Calculated properties

## gasparite-(La) (LaAsO₄), neutral oxygen monovacancy (site 4 of 4), 24-site supercell, all Δμ = 0 relative to the elemental phases
r2SCAN results
defect formation energy: 2.57 eV

## Zr₄Ti₃N₇ (P-1), neutral titanium monovacancy (site 2 of 2), 28-site supercell, all Δμ = 0 relative to the elemental phases
PBEsol results
defect formation energy: 3.56 eV

## Ga₂Al₂P₃Sb (C2), neutral phosphorus on the aluminum site, 32-site supercell, all Δμ = 0 relative to the elemental phases
TPSS results
remark: doubtful: it includes the strain energy of another functional's geometry
defect formation energy: 2.67 eV

## RbNaMg₂P₂ (P4mm), neutral sodium monovacancy, 24-site supercell, all Δμ = 0 relative to the elemental phases
LDA results
remark: doubtful: it includes the strain energy of another functional's geometry
defect formation energy: 1.72 eV